tetragonal LaRhGa₄SiGe [P4mm] by DFT-r2SCAN → bulk elastic modulus 97 GPa
rhombohedral Fe₂CoNi₂ [R-3m] by PET-OMat-S (machine-learned potential) → bulk elastic modulus 170 GPa